monoclinic HfO2 [P21/c], Co on Hf's site, charge -1, spin 2, about C1 symmetry, nucleus: Co with 5 O at 1.92 to 2.26 Å, part of the defect and with the most spin by PBEsol on HSE06 geometries (remark: transition-metal guests' couplings missed their lab check; the orbital term is left out, and may be large) → isotropic ⁵⁹Co hyperfine coupling a -126 MHz, axial ⁵⁹Co hyperfine coupling b (A∥ = a + 2b) 35.6 MHz